{"compound": "a-InGaZnO4 model prepared by cooling at 270 K/ps", "system": "Zn atom (bonded to 5 O; to 4 O without the defect; 3.49 Å from the defect) at an O vacancy holding one H (charge -1; as H on metal; the missing O was bonded to 1 In and 2 Ga; nearest metals Ga at 1.7 Å, Ga at 1.8 Å, In at 2.5 Å, Ga at 3.4 Å and Zn at 3.4 Å)", "method": "r²SCAN", "remark": "not checked against measurements; a learned potential made the glass; metals trap two of the electrons, and in HSE06 such forms are almost never as stable as charge +1; includes a lasting rearrangement of the glass; without the cell's charged background, about 0.2 eV higher per unit of positive charge; with the core hole its sign may differ", "Zn 1s BE shift (initial state only) vs. mean Zn BE of the defect-free film [eV]": 0.33, "initial-state contribution to the Zn 1s binding energy shift, referenced to the same atom with no defect present [eV]": 0.56}